Computed values

According to r²SCAN+SOC, Cd substituting for Au (site 2 of 2) in TaAu4 (C2/m) (1 in 24) has an average DOS within approximately ±0.4 eV of the Fermi level of 0.593 states/eV per atom.

According to PET-OMAD-S (machine-learned potential), TaNb₇N₁₂ (Pm, monoclinic) has a Debye temperature Θ_D from the average sound velocity of 661.8 K.

According to PET-MAD-S 1.6 (machine-learned potential), Cu₄Zn₂Sn₂Se₃STe₄ (Cm, monoclinic) has a bulk elastic modulus of 55 GPa.

At the r²SCAN+rVV10 level, TaV3Pt8Ni4 (I222) shows a net magnetization of 0.12 μ_B/atom.